DFT results

When AgO8TeZr2 (C2/m, No. 12) is calculated with DFT-r2SCAN, the ΔEf is -2.2 eV atom⁻¹. When C24H36N2O4S2 (P-1, No. 2) is calculated with r2SCAN+rVV10, the shortest C–H distance is 1.08 angstrom, the shortest C–C bond length is 1.39 angstrom, the shortest O–S distance is 1.44 angstrom and the shortest C–N distance is 1.47 angstrom. We ran r2SCAN+rVV10 on Ba3Bi3Pt (C2/m, No. 12) and found that its cell volume per atom is 36 Å³/atom. When Ga3Ir2RhZn3 (P-62m, No. 189) is calculated with DFT-r2SCAN, the cell volume per atom is 14 Å³/atom. When BiF6Fr2K (Fm-3m, No. 225) is calculated with DFT-r2SCAN, the shortest Bi–F distance is 2.26 angstrom, the shortest K–F distance is 2.56 angstrom and the shortest Fr–F distance is 3.42 angstrom. We ran r2SCAN+rVV10 on C23H12OS2 (C2, No. 5) and found that its effective mass of electrons along the crystallographic c axis is 3.5 m0 and its effective mass of electrons along the crystallographic b axis is 4.1 m0. We ran DFT-r2SCAN on MgPt3Si4Y2 (P-4m2, No. 115) and found that its absorptive part of the interband relative permittivity at 0.5 eV is 68, its absorptive part of the interband relative permittivity at 0.75 eV is 31, its absorptive part of the interband relative permittivity at 1 eV is 19, its absorptive part of the interband relative permittivity at 1.25 eV is 15, its absorptive part of the interband relative permittivity at 1.5 eV is 12 and its absorptive part of the interband relative permittivity at 2 eV is 13. When Li3MnO6Sb (C2, No. 5) is calculated with r2SCAN+U, the absolute value of eQV_zz/h at the antimony nucleus is 87.8 MHz and the highest Sb NQR frequency is 24.4 MHz. When CuIrZn (C2/m, No. 12) is calculated with DFT-r2SCAN, the cell volume per atom is 13 Å³/atom. When Ba4GeN4 (P-1, No. 2) is calculated with DFT-r2SCAN, the shortest Ge–N distance is 1.91 angstrom and the shortest Ba–N distance is 2.58 angstrom. We ran r2SCAN+rVV10 on CeCs3Sc2Te6 (C2/m, No. 12) and found that its net spin moment is 0.0 Bohr magnetons per atom. When C16H20N10O4S2Zn (P-1, No. 2) is calculated with r2SCAN+rVV10, the DOS effective mass md* of the conduction band is 8.9 m0, the conduction band effective density of states Nc at 300 K is 6.6e+20 cm⁻³, the CB1–CB2 separation is 0.11 eV, the hole effective mass is 9.2 m0, the valence band DOS mass is 6.6 m0 and the effective density of states in the valence band at 300 K is 4.2e+20 cm⁻³. We ran r2SCAN+U on RbMnCl2F (P4/mmm) and found that its average electron effective mass is 0.44 m0. We ran DFT-r2SCAN on Pd5GaSe (P4/mmm) and found that its Pd 4d electron count per atom (filled states) is 9.3, its barycentre of the filled part of the Pd 4d band referenced to the Fermi energy is -3.17 eV, its Ga 4s electron count per atom (filled states) is 1.2, its barycentre of the filled part of the Ga 4s band referenced to the Fermi energy is -7.12 eV, its Ga 4p electron count per atom (filled states) is 2.0 and its barycentre of the filled part of the Ga 4p band referenced to the Fermi energy is -4.25 eV. We ran DFT-r2SCAN on IrPtSi4Y2 (Amm2, No. 38) and found that its average Bader volume per Y atom is 15.2 Å^3, its average Bader volume per Ir atom is 26.0 Å^3, its average Bader volume per Pt atom is 25.6 Å^3 and its average Bader volume per Si atom is 15.5 Å^3. We ran DFT-r2SCAN on Au4Ba3Ca4 (Immm, No. 71) and found that its electric field gradient (EFG) Vzz at calcium nuclei is 0.64 ×10²¹ V/m², its asymmetry parameter η of the Ca EFG tensor is 0.79, its absolute value of eQV_zz/h at the calcium nucleus is 0.629 MHz and its highest Ca NQR frequency is 0.126 MHz.